Simulation summary

Q: What does HSE06 give for substitutional NH2 on the S site in a freestanding 2H-MoS2 monolayer (remark: a charge is only barely stable)?
A: The most stable charge with Fermi level in mid gap is 0.00 e, the highest stable charge is 1 e and the lowest stable charge is -1 e.

Task: estimate the rev-vdW-DF2 result for oxygen ad-atom on a single freestanding sheet of 2H-phase WSe2.
Answer: most stable charge with Fermi level in mid gap 0.00 e

Q: What does HSE06 give for an adatom of Y on free-standing monolayer 1T-SnS2 (remark: a further charge may be stable; a charge is only barely stable)?
A: The most stable charge with Fermi level in mid gap is 1 e, the highest stable charge is 2 e and the lowest stable charge is 0.00 e.

Q: What does HSE06 give for B substituting for Se in free-standing monolayer 2H-MoSe2?
A: The most stable charge with Fermi level in mid gap is -1 e, the highest stable charge is 0.00 e and the lowest stable charge is -1 e.

Q: What does r²SCAN+rVV10 give for vanadium on Hf's site in free-standing monolayer 1T-HfS2?
A: The most stable charge with Fermi level in mid gap is -1 e.

Task: estimate the rev-vdW-DF2 result for an adatom of In on free-standing monolayer h-BN (remark: a further charge may be stable).
Answer: most stable charge with Fermi level in mid gap 0.00 e

Q: What does dielectric-dependent range-separated hybrid r²SCAN give for complex of Fe_W and a nearby H adatom in unsupported monolayer 2H-WS2 (remark: a charge is only barely stable)?
A: The most stable charge with Fermi level in mid gap is 0.00 e, the highest stable charge is 1 e and the lowest stable charge is -2 e.

Q: What does HSE06 give for Hf on Mo's site beside a vacancy of Te in free-standing monolayer 2H-MoTe2?
A: The most stable charge with Fermi level in mid gap is -1 e, the highest stable charge is 1 e and the lowest stable charge is -2 e.

Q: What does dielectric-dependent range-separated hybrid r²SCAN give for W_Pt point defect in suspended monolayer 1T-PtSe2?
A: The most stable charge with Fermi level in mid gap is 0.00 e, the highest stable charge is 1 e and the lowest stable charge is -1 e.